| Formula | Symmetry | System | Method | Result |
|---|---|---|---|---|
| Zn13Al2 | R-3m | neutral Zn vacancy (6-fold site), 30-atom cell, Al-rich | r2SCAN+D4 | ΔE_f 0.78 eV |
| cadmium zinc selenide Cd5ZnSe6 | P31m, No. 157 | (10-10) face, film 12.8 angstroms in thickness | DFT (PBEsol) | electron affinity 4.41 eV |